Crystal	Space group	System	Functional	Remark	Result
BaGa₄Sn intermetallic	P3m1, trigonal	(11-20) surface plane, 9.5 Å thick layer	DFT-LDA	-	density of states within about 0.2 eV of the Fermi level 0.413 states/eV per atom
CNNbTa	R3m, rhombohedral	-	DFT (PBEsol)	-	density of states within about 0.2 eV of the Fermi level 0.297 states/eV per atom; mean Fermi velocity 7.865 10⁵ m/s
palladium selenide Pd₇Se₂	P2₁/c, monoclinic	(010) surface plane, 10.7 Å thick layer	DFT-LDA	-	density of states within about 0.2 eV of the Fermi level 0.613 states/eV per atom
gray antimony (Sb)	-	(0001) surface plane, 11.0 Å thick layer	DFT (PBE)	doubtful	density of states within about 0.2 eV of the Fermi level 0.062 states/eV per atom
molybdenum mononitride	I4/mmm, tetragonal	(110) surface plane, 8.0 Å thick layer	DFT (PBEsol)	-	density of states within about 0.2 eV of the Fermi level 0.510 states/eV per atom
B27 titanium monosilicide	-	-	DFT (PBEsol)	-	density of states within about 0.2 eV of the Fermi level 0.312 states/eV per atom
strontium scandium silicide SrScSi₄	I-4m2, tetragonal	(100) surface plane, 4.2 Å thick layer	DFT (PBEsol)	doubtful	density of states within about 0.2 eV of the Fermi level 0.487 states/eV per atom
InSbTe₃	C2/m, monoclinic	atomically thin sheet, number of layers: 2	r2SCAN+D3(BJ)	doubtful	density of states within about 0.2 eV of the Fermi level 0.083 states/eV per atom